First-principles data

We ran HSE06 on the (001) surface of TiMnF6 (Fm-3m, No. 225) (thickness t = 11.9 Å) and found that its net magnetic moment μ is 0.62 μB per atom. We ran PBEsol on a neutral Mo-on-Pt antisite (site 5 of 5) in MoCoPt14 (P4/mmm) (32-atom cell) and found that its density of states within about 0.4 eV of the Fermi energy is 1.106 states/eV per atom, its spin polarisation near the Fermi level is -11.94 %, its net magnetic moment of the simulation cell (spin only) is 6.18 Bohr magnetons and its largest single-site spin moment (m_max) is 2.060 Bohr magnetons. We ran r2SCAN on a platinum-on-gallium substitution (Pt_Ga) in SC16 GaAs (1-in-32 replacement) and found that its substitutional energy is 1.07 eV. When a boron-on-nickel substitution (B_Ni) in NiBa3O4 (R-3c, No. 167) (1-in-4 replacement) is calculated with HSE03, the calculated largest spacing between adjacent energy levels near the Fermi level is 0.906 eV, the calculated electronic gap between occupied and empty levels is 0.588 eV, the net magnetic moment of the simulation cell (spin only) is 5 Bohr magnetons and the largest single-site spin moment (m_max) is 1.522 Bohr magnetons. We ran r2SCAN+rVV10 on the (100) surface of Zn3Hg2S5 (Imm2, No. 44) (thickness t = 5.9 Å) (remark: doubtful: it includes the strain energy of another functional's geometry) and found that its E_surf is 0.55 J m-2. When the (10-11) surface of AlB2-type MgB2 (thickness t = 10.6 Å) is calculated with LDA (remark: doubtful: it includes the strain energy of another functional's geometry), the E_surf is 2.26 J m-2. We ran LDA on a (001) film of Pd4Ni (about 9 Å thick ({100} on the underlying cubic axes), with Li for the outermost Pd) and found that its net magnetic moment μ is 0.13 μB per atom. We ran r2SCAN on Cl substituting for S in BeZnS2 (P-4m2) (1 in 16) and found that its substitutional energy is 2.43 eV. When a titanium-on-scandium substitution (Ti_Sc) in Sc2KF7 (Cmmm, No. 65) (Ti doping level: 25%) is calculated with PBEsol, the net magnetic moment of the simulation cell (spin only) is 1 Bohr magnetons and the largest single-site spin moment (m_max) is 0.791 Bohr magnetons. We ran LDA on a (100) film of HfWSi (about 10 Å thick) and found that its density of states within about 0.2 eV of the Fermi energy is 0.594 states/eV per atom. We ran PBEsol on a gold-on-ruthenium substitution (Au_Ru) in AgRuSc2C (P4/mmm, No. 123) (1-in-6 replacement) and found that its substitutional energy is 0.41 eV. We ran HSE12s on the (11-20) surface of LuFrSe2 (R-3m, No. 166) (thickness t = 10.3 Å) and found that its CBM depth below vacuum is 1.89 eV.